Simulation summary

underdense amorphous InGaZnO4 of density 5.53 g/cm³, O atom (bonded to 2 In and 1 Ga; 2.64 Å from the defect) at an O vacancy holding one H (charge +1; as H on metal; the missing O was bonded to 1 In and 2 Ga; nearest metals Ga at 1.8 Å, Ga at 1.8 Å, In at 2.2 Å, Zn at 3.4 Å and In at 3.4 Å) by LAK on r2SCAN geometries (remark: such values missed their lab check; a learned potential made the glass) => ¹⁷O quadrupole coupling C_Q (eQV_zz/h) 4.77 MHz